r2SCAN run on copper lead fluoride (CuPbF₆) [P1̄], point defect Au_Cu, 1 in 4 finished: cell parameter a = 5.092 angstrom, lattice constant b = 5.138 angstrom, unit cell dimension c = 5.625 angstrom, average nearest-neighbor distance at the 6-coordinate dopant site = 2.230 angstrom, ΔV_atom/V_atom = 3.501 %
AM05 run on strontium titanium lead oxide (Sr₂TiPbO₆) [P2₁/c], point defect N_O (site 2 of 3), 1 in 24 (remark: doubtful) finished: theoretical widest band gap in the vicinity of the Fermi level = 0.835 eV
rev-vdW-DF2 run on NbMoS2Se2 [P-6m2], neutral Mo vacancy, 24-atom cell finished: mean density of states in a window of roughly ±0.4 eV centred on EF = 0.701 states/eV per atom
PBEsol run on Pu₂SbP [P4/mmm] finished: net spin moment = 2.49 μ_B/atom
HSE12+SOC run on BaAuSn3 [I4mm], (100) surface, 5.0 Å film (remark: doubtful: it includes the strain energy of another functional's geometry) finished: surface formation energy = 0.53 J m-2
PET-OMat-S (machine-learned potential) run on intermetallic Fe₁₆InGa [C2/m] finished: alloy formation enthalpy from the I4/mmm parent compounds Fe₈Ga and Fe₈In = 5.399 meV per atom
r2SCAN run on D019 MoCo₃, point defect Sc_Co, 1 in 18 finished: mean density of states in a window of roughly ±0.4 eV centred on EF = 0.749 states/eV per atom, spin polarisation near the Fermi level = 7.38 %, total spin moment ms of the cell = 8.871 Bohr magnetons, max. atomic spin moment ms = 1.057 Bohr magnetons
r2SCAN run on L12 Pt₃Sn [Pm3̄m], point defect Au_Pt, 8.33% Au finished: cell parameter a = 4.039 angstrom, average nearest-neighbor distance at the 12-coordinate dopant site = 2.872 angstrom, ΔV_atom/V_atom = 1.035 %